Simulation summary

compound & case & method & remark & quadrupole interaction constant C_Q of the ⁷¹Ga nucleus [MHz] & quadrupolar asymmetry parameter ηQ \\
\hline
low-density a-InGaZnO4 (ρ = 5.24 g/cm³) & Ga atom (bonded to 4 O; 3.79 Å from the defect) at interstitial H (charge -1; as a hydroxyl; nearest metals Zn at 2.5 Å, In at 2.7 Å, In at 2.7 Å, Zn at 3.1 Å and In at 3.3 Å) & r2SCAN & such values missed their lab check; a learned potential made the glass; it may ionize in a larger cell; metals trap two of the electrons, and in HSE06 such forms are almost never as stable as charge +1; includes a lasting rearrangement of the glass & 20.2 & 0.72 \\